Simulation summary

tetragonal PtCo (101) in I4_1/amd, thickness t = 10.0 Å by HSE06 (remark: doubtful: the cells may be in different spin or electronic states, so their differences needn't come from the stated change) -> density of states within about 0.2 eV of the Fermi level 0.257 states/eV per atom, spin polarisation near the Fermi level -1.23 %, largest spin moment on one atom 2.495 μB
BaFeCoP2 in I-4m2, neutral Fe-on-Co antisite, 25-atom cell by vdW-DF-cx -> density of states within about 0.4 eV of the Fermi level 0.520 states/eV per atom
Fe2Pt5Pd5 in C2/m, Zn substituting for Pd (next to 2 Fe, 4 Pd and 6 Pt), 1 in 15 by PBEsol -> density of states within about 0.4 eV of the Fermi level 0.934 states/eV per atom, spin polarisation near the Fermi level -12.63 %, net spin moment of the cell 26.17 μB, largest spin moment on one atom 3.240 μB
tetragonal Ni2PtCo3Fe6 in P4/mmm by PBEsol -> lattice constant a 2.646 Å, lattice constant c 19.51 Å
orthorhombic AlMgNa2F7 in Imma, S incorporated on the F sublattice (S_F) (next to 1 Al), 1 out of 28 by HSE06 -> calculated widest gap near the Fermi level 3.588 eV, calculated gap between filled and empty levels 2.067 eV, net spin moment of the cell 1 μB, largest spin moment on one atom 0.630 μB
Ba2Nb5O9 in P4/mmm, W substituting for Nb (5-fold site), 1 in 10 by LDA (remark: doubtful) -> density of states within about 0.4 eV of the Fermi level 0.218 states/eV per atom
monoclinic MnCl4 in P2/c, neutral Cl self-interstitial (Cl_i), 30-atom simulation cell by rVV10 -> net spin moment of the cell 19 μB, largest spin moment on one atom 3.431 μB
orthorhombic Ru5Nb2Ta in Pbam, W incorporated on the Ta sublattice (W_Ta), 1 out of 4 by PBEsol -> substitution energy 0.85 eV